DFT results

| Formula | Case | Method | Remark | Mixing enthalpy ΔH<sub>mix</sub> with respect to CrBr<sub>3</sub> and VBr<sub>3</sub> in the same 2D structure [meV/atom] |
|---|---|---|---|---|
| Br<sub>6</sub>CrV | two-dimensional structure | WC | doubtful: it includes the strain energy of another functional's geometry | 11.30 |